With HSE06 on r2SCAN geometries, we obtain for an O atom (neighbours Ga at 1.87 Å (which has 4 O), Zn at 1.95 Å (3 O), Zn at 2.05 Å (4 O), In at 2.38 Å (6 O); 3.64 Å from the defect) at an O vacancy holding one H (charge -1; as H on metal; the missing O was bonded to 1 Ga and 2 Zn; nearest metals Ga at 1.8 Å, Zn at 2.1 Å, Zn at 2.6 Å, In at 2.9 Å and Ga at 3.1 Å) in amorphous InGaZnO₄ with a low mass density of 5.53 g cm⁻³ (remark: such values missed their lab check; a learned potential made the glass; the structure isn't a minimum in HSE06; it may ionize in a larger cell; metals trap two of the electrons, and in HSE06 such forms are almost never as stable as charge +1; includes a lasting rearrangement of the glass; the sign means little, as η is near 1) a ¹⁷O QCC (C_Q) of -1.80 MHz and an electric-field-gradient (EFG) asymmetry η of 0.97.